Computed values

formula & symmetry & case & method & result \\
\hline
W2Si3C5 & P3m1 & - & DFT (LDA) & D(E) averaged from about 0.4 eV below to about 0.4 eV above E$_{F}$ 0.350 states/eV per atom \\
AgGaSbCl & R3m & (11-20) surface, 4.4 Å film & HSE06+D3(BJ) & ionization energy 5.97 eV \\